Calculated properties

Formula; System; Theory; Remark; Core-level As 3d5/2 binding-energy shift (relative to the substrate's own line) [eV]
bare (110) face of In0.5Ga0.5As; "surface As atom (bonded to 2 Ga and In, and to F of the adsorbate; 0.7 Å below the adsorbate-free surface's top heavy atom) beside reacted SF6 (split into F3S (with no bond to the surface), F (on In), F (on As) and F (on Ga)), adsorbate coverage of 0.69 per nm²"; PBEsol ΔSCF on r2SCAN+rVV10 geometries; "its lab check passed, but had no case like this; the alloy is an ordered stand-in; other products may be lower"; 1.21
bare (110) face of GaAs; "surface As atom (bonded to 3 Ga, and to Ti of the adsorbate; 0.2 Å below the adsorbate-free surface's top heavy atom) beside the adsorbed product of the step Ti(NMe2)4 → Ti(NMe2)3* + NMe2*, adsorbate coverage of 0.74 per nm²"; PBEsol ΔSCF on r2SCAN+rVV10 geometries; "its lab check passed, but had no case like this; the product may have lower forms"; 0.01